Calculated properties

Crystal & Symmetry & Case & Functional & Remark & Result \\
\hline
Bi14O16(SeO4)5 & C2 & V(Bi), Wyckoff site 4c, atomic coordinates 0.24, 0, 0.82 & r2SCAN with HSE06 band edges & - & unpaired electrons (charge +1) 2; unpaired electrons (charge -3) 0.00 \\
Cu2Ga2Se3S & C2 & Ni on Cu's site & r2SCAN with HSE06 band edges & - & unpaired electrons (charge +1) 2; unpaired electrons (charge 0) 1; unpaired electrons (charge -1) 0.00 \\
ZnInAlO4 & Cmcm & Al vacancy & r2SCAN with HSE06 band edges & - & unpaired electrons (charge +2) 1; unpaired electrons (charge +1) 2; unpaired electrons (charge -1) 0.00; unpaired electrons (charge -2) 1; unpaired electrons (charge -3) 0.00 \\
CdZnGe2P4 & I-4 & substitutional vanadium impurity at the zinc site & r2SCAN with HSE06 band edges & further charges may be stable & unpaired electrons (charge +1) 2; unpaired electrons (charge 0) 3 \\